{"compound": "a-SiO2 with 2.1 OSiMe3/nm² and 2.1 OH/nm²", "system": "etch step (*O)3Si(OSi(CH3)3) + HF(g) + NH3(g) → (*O)2SiF(OSi(CH3)3) + *OH + NH3(g) (HF breaking the Si-O back bond, with NH3 as the proton's relay), reacting Si initially has O nearest neighbors at 1.59, 1.61, 1.65 and 1.65 Å and loses its bond to the one at 1.61 Å, 1.45 nm² cell", "method": "r2SCAN+rVV10", "remark": "not checked against measurements; one patch of a glass that a learned potential made; one site of one small amorphous model", "energy change on co-adsorbing the two unreacted molecules (negative means bound) [eV]": -1.55, "relative energy of the separated products (separated reactants = 0) [eV]": -0.25, "ΔE_rxn (separated reactants → separated products, best site found) [eV]": -1.53, "reaction energy from separated reactants to adsorbed products [eV]": -0.90}
{"compound": "freestanding (0001)-oriented film of wurtzite AlN (P63mc, 7 cation layers thick)", "system": "2×2 cell, 3 OH⁻ on the positive face and 3 H⁺ on the negative face, 1 La substituting Al per 33 Å² cell, dopants in the outermost cation layer of the negative face", "method": "r2SCAN on r2SCAN+rVV10 geometries", "remark": "not checked against measurements; includes a lasting rearrangement of the host; sensitive to the arrangement of H", "change in E_vac(positive polar face) − E_vac(negative polar face) due to doping [eV]": 1.93}
{"compound": "beta-gallia", "system": "interstitial H atom next to Ga-site Zr, ground-state configuration in each charge state", "method": "r²SCAN", "remark": "not checked against measurements", "defect relaxation volume for q = 0 [Å3]": 12.5, "formation energy sensitivity to equibiaxial tensile strain in the (001) plane for the defect with charge 0, ∂E_form/∂ε [meV/%]": -240, "dE_f/dε (uniaxial stress ∥ [100], tensile ε > 0, q = 0) [meV/%]": -69}
{"compound": "MoS2", "system": "recoiling S atom, 2H polytype, bonded to 3 Mo, 150-atom cell at 0 K, at r2SCAN+rVV10's lattice, kicked along [-0.18 -0.82 1 0.12], 50° from pointing at a bonded neighbour, on a line that passes 0.8 Å from the Mo atom 3.9 Å ahead", "method": "r2SCAN molecular dynamics", "remark": "not checked against measurements", "stored energy of the relaxed damage for a recoil energy of 24.8 eV [eV]": 6.01}
{"compound": "hexagonal lanthanum(III) oxide", "system": "La-site Sr next to La-site Si, spin-1/2 center with charge +1 and roughly C1 symmetry", "method": "HSE", "remark": "a lower, rearranged state exists", "net spin magnetization summed over all La sites [electrons]": 0.00, "net spin magnetization summed over all O sites [electrons]": 1.00, "net spin magnetization summed over all Si sites [electrons]": 0.00, "net spin magnetization summed over all Sr sites [electrons]": 0.00}
{"compound": "CH2C(CH)NH* → CH2C(CH)N* + H* on Al/Cu-terminated θ-CuAl2(101)", "method": "r2SCAN+rVV10//rev-vdW-DF2", "remark": "the same calculation in rev-vdW-DF2 missed its lab check; a pose that displaces a surface atom is lower", "activation energy (Ea) relative to the adsorbed reactant state [eV]": 1.10}
{"compound": "amorphous Ru50Ti50 with one Ru atom replaced by La", "system": "site average", "method": "r²SCAN", "remark": "a learned potential made the glass", "q_Bader(La) [e]": 0.62, "volume of the Bader basin of La [Å3]": 20.2, "atomic magnetic moment of La [Bohr magnetons]": 0, "nearest-neighbour distance from La [Å]": 2.64}
{"compound": "trigonal LN", "system": "Li-site Pd", "method": "r²SCAN", "remark": "this charge state isn't settled", "shortest Pd–O bond length, q = +5 [Å]": 1.94, "Pd dopant offset from the lattice site at q = +5 [Å]": 0.20, "shortest Pd–O bond length, q = +4 [Å]": 1.98, "Pd dopant offset from the lattice site at q = +4 [Å]": 0.19}
{"compound": "H-capped 4H-SiC(000-1)", "system": "reaction NH2(g) + H* → NH3(g) (abstraction by a radical) at a surface C atom, 0.98 nm² supercell", "method": "r2SCAN+rVV10", "remark": "charges from the smooth valence density", "effective Bader charge at the TS geometry of the C atom taking part in the reaction [e]": -2.20, "effective Bader charge at the TS geometry of the H atom taking part in the reaction [e]": 0.23, "effective Bader charge at the TS geometry of the N atom taking part in the reaction [e]": -0.95}
{"compound": "hydroxylated wurtzite ZnO(0001), with 5.6 bridging OH per nm²", "system": "Cl atom (in AlCl2; bonded to Al) of reacted AlCl3 (split into AlCl2 (on O and Zn) and Cl (on Zn)), coverage 0.92 per nm²", "method": "PBEsol ΔSCF on r2SCAN+rVV10 geometries", "remark": "not checked against measurements; the slab has an unscreened polarization field; other products may be lower", "Cl 2p3/2 binding energy minus that of Cl bonded to Al in gaseous AlCl3 [eV]": -4.04}
{"compound": "ZB gallium(III) arsenide", "system": "Ga-site Pd, charge 0, spin 3/2, about Td symmetry, nucleus: As with 4 Ga at 2.45 to 2.46 Å, 10.12 Å from the atom with the most spin, mean of 12 alike", "method": "r2SCAN on HSE06 geometries", "remark": "the ground state is unsure", "⁷⁵As nuclear quadrupole coupling constant [MHz]": 1.20, "spin density integrated over the atom's Voronoi cell [electrons]": 0.009}
{"compound": "MgO(100) clean surface", "system": "reaction Si2Cl6 → SiCl3* + SiCl3* (dissociative adsorption; SiCl3 = trichlorosilyl), 1.41 nm² surface cell", "method": "transition-state theory on HSE06-D3(BJ)//r2SCAN+rVV10", "remark": "r2SCAN+rVV10 missed its lab check on barriers", "common logarithm of the rate constant in s⁻¹ for going from the path's initial state over the barrier at 100 °C": 3.6, "common logarithm of the rate constant in s⁻¹ for going from the path's initial state over the barrier at 200 °C": 5.4, "common logarithm of the rate constant in s⁻¹ for going from the path's initial state over the barrier at 300 °C": 6.6, "common logarithm of the rate constant in s⁻¹ for going from the path's initial state over the barrier at 400 °C": 7.4}